A (001) slab of MgRuGe (space group P4/nmm, no. 129) was studied in RPBE, where its DFT-RPBE adsorption energy E_ads of H equals 0.16 eV. B₄N₄Te₃ (space group P2, no. 3) was studied in r2SCAN with independent particles and r2SCAN's gap, where its independent-particle electronic dielectric constant equals 9.86 and its polarization anisotropy of the absorption onset equals 0.30 eV. Cs₂SnSe₃ (space group C2/m, no. 12) was studied in r2SCAN+rVV10, where its volumetric mass density equals 4.38 g/cm3, its formation energy ΔEcp relative to the most competing phases equals -29 meV/atom and its cohesive energy per atom equals 3.30 eV/atom. Within GGA-PBEsol, SrCa2Hg2 (space group I4/mmm) is found to have a volumetric mass density of 6.24 g/cm3 and a DOS at the Fermi level of 0.75 per eV per atom. LiBaSb (space group P6₃/mmc, no. 194) was studied in r2SCAN+rVV10, where its electron density-of-states effective mass equals 1.12 m₀, its minimum directional electron effective mass equals 0.32 m₀, its heaviest principal electron mass equals 0.84 m₀, its vertical energy gap from the conduction band edge to the next band up equals 0.48 eV, its hole density-of-states effective mass equals 0.61 m₀ and its mh* along the lightest direction equals 0.34 m₀. NaLi₂TaSe₄ (space group I4̄2m, no. 121) was studied in r²SCAN, where its formation energy from the elements equals -1.17 eV/atom. Within r2SCAN with independent particles and HSE06's gap, at long wavelengths, HfZrO₂Se₂ (space group P4mm, no. 99) is found to have an independent-particle birefringence Δn in the long-wavelength limit of 0.377 and a long-wavelength refractive index (IPA) of 2.71. Within PBEsol, harmonic, NbCuB4 (space group P6/mmm) is found to have a lowest Γ-point optical phonon frequency (PBEsol, negative if imaginary) of -93 1/cm, an ω_max(Γ) (PBEsol, no NAC) of 878 1/cm, a minimum phonon wavenumber over wave vectors that double the unit cell (DFT-PBEsol, negative when imaginary) of -105 1/cm, a GGA-PBEsol frequency of the leading phonon instability (negative, 0 if absent) of -105 1/cm and a maximum lattice vibrational frequency at the PBEsol level of 888 1/cm.